## bare amorphous HfO2, tetrakis(tert-butoxo)hafnium adsorbed, 1.19 nm² cell
ωB97M-V//r²SCAN+rVV10 results
remark: not checked against measurements; crowded by its periodic images; one patch of a glass that a learned potential made
molecular adsorption energy (negative if bound): -4.06 eV

## a-SiO₂ slab with 4.1 surface OH per nm², tricarbonyl(trimethylenemethane)ruthenium adsorbed on a full inhibitor layer of octylphosphonic acid (bound by OctPO3H2 + OH* → PC8H18O3* + H2O; 4.1 per nm²), supercell area of 1.45 nm²
r²SCAN+rVV10 results
remark: not checked against measurements; one patch of a glass that a learned potential made; the slab has a lower form
molecular adsorption energy (negative if bound): -0.59 eV

## clean (111) facet of Cu, Si2Cl6 adsorbed on a full inhibitor layer of aniline (bound by aniline → C6H6N* + ½ H2; 5.4 per nm²), less one molecule per cell,, supercell area of 1.48 nm²
rev-vdW-DF2//r²SCAN+rVV10 results
remark: not checked against measurements
molecular adsorption energy (negative if bound): -0.31 eV

## clean (110) facet of W, bis(tert-butylimido)bis(dimethylamido)molybdenum adsorbed on a full inhibitor layer of butanethiol (bound by BuSH → C4H9S* + ½ H2; 6.1 per nm²), less one molecule per cell,, supercell area of 1.48 nm²
rev-vdW-DF2//r²SCAN+rVV10 results
remark: not checked against measurements; the reference layer relaxed to a lower form
molecular adsorption energy (negative if bound): -0.67 eV

## clean (100)-oriented TiN surface, tricarbonyl(trimethylenemethane)ruthenium adsorbed on a full inhibitor layer of pinacolborane (bound by HBpin → HBpin*; 2.2 per nm²), less one molecule per cell,, supercell area of 1.78 nm²
rev-vdW-DF2//r²SCAN+rVV10 results
remark: not checked against measurements; its electronic state is in doubt; the inhibitors move aside, over an unknown barrier
molecular adsorption energy (negative if bound): -0.99 eV

## bare Ru(0001), RuO4 adsorbed on a full inhibitor layer of butyltrihydroxysilane (bound by Si(nBu)(OH)3 → SiC4H11O3* + ½ H2; 5.1 per nm²), less one molecule per cell,, 1.57 nm² cell
rev-vdW-DF2//r²SCAN+rVV10 results
remark: not checked against measurements; the adsorbed precursor is ionized, so this holds only at about one per cell; the reference layer relaxed to a lower form
molecular adsorption energy (negative if bound): -1.01 eV